DFT results

## bixbyite indium sesquioxide, interstitial O next to a Mo substitutional on In, charge +1, C1 symmetry, atom: the defect's O, with 1 Mo, 2 In and 4 O as neighbours
r²SCAN results
on-site IFC along the stiffest principal axis (rest of the lattice fixed): 31.6 eV/Å²
self-force constant along the middle principal axis with the rest of the lattice frozen: 13.8 eV/Å²
on-site force constant along the softest direction (all other atoms fixed): 4.58 eV/Å²

## sphalerite-type cadmium(II) telluride, Na substitutional on Cd next to a Cl substitutional on Te, charge 0, C3v symmetry, atom: the defect's Na, with 1 Cl and 3 Te as neighbours
r²SCAN results
remark: the cell may be too small
on-site IFC along the stiffest principal axis (rest of the lattice fixed): 2.90 eV/Å²
self-force constant along the middle principal axis with the rest of the lattice frozen: 1.80 eV/Å²
on-site force constant along the softest direction (all other atoms fixed): 1.79 eV/Å²

## 4H-carborundum (space group P63mc, #186), interstitial O atom next to a Cl substitutional on C, 4H polytype, charge 0, Cs symmetry, atom: the defect's O, with 3 Si as neighbours
r²SCAN results
on-site IFC along the stiffest principal axis (rest of the lattice fixed): 45.8 eV/Å²
self-force constant along the middle principal axis with the rest of the lattice frozen: 17.3 eV/Å²
on-site force constant along the softest direction (all other atoms fixed): 8.91 eV/Å²

## B4 zinc(II) oxide, Si substitutional on Zn next to a N substitutional on O, charge +1, Cs symmetry, atom: the defect's N, with 1 Si and 3 Zn as neighbours
r²SCAN results
on-site IFC along the stiffest principal axis (rest of the lattice fixed): 33.7 eV/Å²
self-force constant along the middle principal axis with the rest of the lattice frozen: 14.6 eV/Å²
on-site force constant along the softest direction (all other atoms fixed): 14.4 eV/Å²

## zinc-blende Si0.5Ge0.5, interstitial O atom next to a P substitutional on Ge, an ordered alloy, charge -1, C2v symmetry, atom: the defect's O, with 2 Si as neighbours
r²SCAN results
on-site IFC along the stiffest principal axis (rest of the lattice fixed): 25.0 eV/Å²
self-force constant along the middle principal axis with the rest of the lattice frozen: 12.1 eV/Å²
on-site force constant along the softest direction (all other atoms fixed): 2.95 eV/Å²

## zinc-blende aluminium arsenide, O substitutional on As next to a C substitutional on As, charge 0, Cs symmetry, atom: the defect's C, with 4 Al as neighbours
r²SCAN results
remark: further local modes may be missing
on-site IFC along the stiffest principal axis (rest of the lattice fixed): 17.6 eV/Å²
self-force constant along the middle principal axis with the rest of the lattice frozen: 13.8 eV/Å²
on-site force constant along the softest direction (all other atoms fixed): 12.3 eV/Å²

## anatase TiO2 (space group I41/amd), Mg on Ti's site next to interstitial H, charge -1, C1 but nearly Cs symmetry, atom: the defect's H, with 1 O as neighbours
r²SCAN results
on-site IFC along the stiffest principal axis (rest of the lattice fixed): 45.8 eV/Å²
self-force constant along the middle principal axis with the rest of the lattice frozen: 3.20 eV/Å²
on-site force constant along the softest direction (all other atoms fixed): 1.67 eV/Å²
E_ZP(H) − E_ZP(D) in the harmonic approximation: 90 meV

## wurtzite AlN (space group P63mc), O on N's site next to Si on Al's site, charge 0, Cs symmetry, atom: the defect's O, with 3 Al as neighbours
r²SCAN results
on-site IFC along the stiffest principal axis (rest of the lattice fixed): 25.9 eV/Å²
self-force constant along the middle principal axis with the rest of the lattice frozen: 22.5 eV/Å²
on-site force constant along the softest direction (all other atoms fixed): 8.76 eV/Å²

## bromellite (beryllia), interstitial H atom next to a B substitutional on Be, charge 0, Cs symmetry, atom: the defect's H, with 1 B and 2 Be as neighbours
r²SCAN results
on-site IFC along the stiffest principal axis (rest of the lattice fixed): 31.7 eV/Å²
self-force constant along the middle principal axis with the rest of the lattice frozen: 12.0 eV/Å²
on-site force constant along the softest direction (all other atoms fixed): 9.92 eV/Å²
E_ZP(H) − E_ZP(D) in the harmonic approximation: 113 meV

## elemental silicon-I, substitutional Te next to substitutional S, charge +2, C3v symmetry, atom: the defect's S, with 3 Si as neighbours
r²SCAN results
on-site IFC along the stiffest principal axis (rest of the lattice fixed): 11.3 eV/Å²
self-force constant along the middle principal axis with the rest of the lattice frozen: 11.1 eV/Å²
on-site force constant along the softest direction (all other atoms fixed): 3.01 eV/Å²

## ZB gallium(III) arsenide, Ga on the As site next to a C substitutional on As, charge +1, Cs symmetry, atom: the defect's C, with 4 Ga as neighbours
r²SCAN results
remark: the structure may be metastable in r2SCAN; the ground state's spin is unsure
on-site IFC along the stiffest principal axis (rest of the lattice fixed): 13.7 eV/Å²
self-force constant along the middle principal axis with the rest of the lattice frozen: 13.4 eV/Å²
on-site force constant along the softest direction (all other atoms fixed): 12.2 eV/Å²

## zinc-blende GaSb (space group F-43m), Si on Sb's site next to Te on Sb's site, charge 0, Cs symmetry, atom: the defect's Si, with 4 Ga as neighbours
r²SCAN results
on-site IFC along the stiffest principal axis (rest of the lattice fixed): 11.1 eV/Å²
self-force constant along the middle principal axis with the rest of the lattice frozen: 11.0 eV/Å²
on-site force constant along the softest direction (all other atoms fixed): 10.0 eV/Å²

## zinc-blende indium(III) phosphide, N substitutional on P next to a Be substitutional on In, charge +2, Cs symmetry, atom: the defect's Be, with 1 N and 2 P as neighbours
r²SCAN results
on-site IFC along the stiffest principal axis (rest of the lattice fixed): 22.5 eV/Å²
self-force constant along the middle principal axis with the rest of the lattice frozen: 8.96 eV/Å²
on-site force constant along the softest direction (all other atoms fixed): 3.82 eV/Å²

## HfZrO4 (space group Pc), C on O's site next to La on Zr's site, polar orthorhombic phase, Hf and Zr in alternate (001) planes, charge +1, at a 4-fold site of O, C1 symmetry, atom: the defect's C, with 2 O, 2 Hf, 1 Zr and 1 La as neighbours
r²SCAN results
remark: the structure may be metastable in r2SCAN
on-site IFC along the stiffest principal axis (rest of the lattice fixed): 27.0 eV/Å²
self-force constant along the middle principal axis with the rest of the lattice frozen: 19.5 eV/Å²
on-site force constant along the softest direction (all other atoms fixed): 11.8 eV/Å²

## diamond (carbon), interstitial N atom, charge -1, C2v symmetry, atom: the defect's N, with 3 C as neighbours
r²SCAN results
on-site IFC along the stiffest principal axis (rest of the lattice fixed): 100.7 eV/Å²
self-force constant along the middle principal axis with the rest of the lattice frozen: 74.0 eV/Å²
on-site force constant along the softest direction (all other atoms fixed): 12.1 eV/Å²

## hexagonal boron nitride, Si substitutional on B next to a C substitutional on B, at the measured lattice, charge 0, C1 symmetry, atom: the defect's C, with 3 N as neighbours
r²SCAN results
on-site IFC along the stiffest principal axis (rest of the lattice fixed): 71.0 eV/Å²
self-force constant along the middle principal axis with the rest of the lattice frozen: 58.2 eV/Å²
on-site force constant along the softest direction (all other atoms fixed): 18.7 eV/Å²

## cubic scandium(III) oxide, interstitial H atom next to an O-site vacancy, charge 0, C1 symmetry, atom: the defect's H, with 4 Sc as neighbours
r²SCAN results
remark: the H fills the vacancy
on-site IFC along the stiffest principal axis (rest of the lattice fixed): 6.13 eV/Å²
self-force constant along the middle principal axis with the rest of the lattice frozen: 3.59 eV/Å²
on-site force constant along the softest direction (all other atoms fixed): 1.64 eV/Å²
E_ZP(H) − E_ZP(D) in the harmonic approximation: 53 meV

## wurtzite gallium(III) nitride, interstitial F atom next to a Mg substitutional on Ga, charge 0, Cs symmetry, atom: the defect's F, with 1 N and 1 Mg as neighbours
r²SCAN results
on-site IFC along the stiffest principal axis (rest of the lattice fixed): 30.0 eV/Å²
self-force constant along the middle principal axis with the rest of the lattice frozen: 3.78 eV/Å²
on-site force constant along the softest direction (all other atoms fixed): 0.98 eV/Å²

## hexagonal lanthanum(III) oxide (space group P-3m1, #164), N substitutional on O, charge -1, at a 4-fold site of O, C3v symmetry, atom: the defect's N, with 4 La as neighbours
r²SCAN results
on-site IFC along the stiffest principal axis (rest of the lattice fixed): 12.3 eV/Å²
self-force constant along the middle principal axis with the rest of the lattice frozen: 12.3 eV/Å²
on-site force constant along the softest direction (all other atoms fixed): 9.52 eV/Å²

## 2H-tungsten disulphide, C substitutional on S next to a C substitutional on S, 2H polytype, at the measured lattice, charge -1, D3h symmetry, atom: one of the defect's two C, with 1 C and 3 W as neighbours
r²SCAN results
on-site IFC along the stiffest principal axis (rest of the lattice fixed): 21.4 eV/Å²
self-force constant along the middle principal axis with the rest of the lattice frozen: 21.3 eV/Å²
on-site force constant along the softest direction (all other atoms fixed): 15.3 eV/Å²

## 2H-tungsten(IV) selenide, Ta substitutional on W next to an O substitutional on Se, 2H polytype, at the measured lattice, charge -1, Cs symmetry, atom: the defect's O, with 2 W and 1 Ta as neighbours
r²SCAN results
on-site IFC along the stiffest principal axis (rest of the lattice fixed): 15.1 eV/Å²
self-force constant along the middle principal axis with the rest of the lattice frozen: 13.5 eV/Å²
on-site force constant along the softest direction (all other atoms fixed): 13.4 eV/Å²